crystal, space group, functional, result
trigonal BaMn(PO4)2, P-3, r2SCAN+U, gap slope with pressure 34.2 meV/GPa; theoretical gap slope with log volume -2.17 eV; theoretical least direct gap slope with log volume -1.96 eV; log moment slope with log volume 0.16; hydrostatic bulk modulus 63.4 GPa
orthorhombic lead zinc oxide (PbZnO2), Pmn2_1, r2SCAN+rVV10 shifted to the HSE06 gap, refractive index at long wavelengths 2.23; electronic permittivity 4.98; refractive index at 589 nm 2.35; birefringence at long wavelengths 0.105; birefringence at 589 nm 0.115; Abbe number 14